Computed values

* Ge$_7$Si (No. 35), (001)-plane biaxial strain: +2%: PET-OMat-S (machine-learned potential) strain energy 7.706 meV/atom, mean in-plane stress (negative in compression) 2.539 GPa
* Cs$_2$SeBr$_6$ (No. 225), uniaxial strain ε = +1.2% along [111]: DFT (PBEsol) strain energy 0.247 meV/atom, uniaxial stress (tension positive) 0.226 GPa
* hexagonal diamond Si, uniaxial strain ε = -1.2% along [1$\bar{1}$00]: SCC-DFTB (tight binding) strain energy 1.488 meV/atom, uniaxial stress (tension positive) -1.949 GPa
* LaYAl2O6 (I-42m), -1.2% biaxial strain in the (001) plane: MACE-MPA-0 (machine-learned potential) strain energy 3.234 meV/atom, mean in-plane stress (negative in compression) -4.093 GPa
* CoFe (No. 35), (010)-plane biaxial strain: +1.5%: MEAM (force field) strain energy 6.180 meV/atom, mean in-plane stress (negative in compression) 5.609 GPa
* Ti4C3N (R-3m), +1.5% biaxial strain in the (0001) plane: GFN1-xTB (tight binding) strain energy 6.508 meV/atom, mean in-plane stress (negative in compression) 6.806 GPa
* hexagonal La$_2$O$_3$, (0001)-plane biaxial strain: -1.5%: revPBE strain energy 5.238 meV/atom, mean in-plane stress (negative in compression) -3.356 GPa
* PbSi5N8 (R-3m), +1.5% biaxial strain in the (0001) plane: PET-OMat-S (machine-learned potential) strain energy 7.802 meV/atom, mean in-plane stress (negative in compression) 8.407 GPa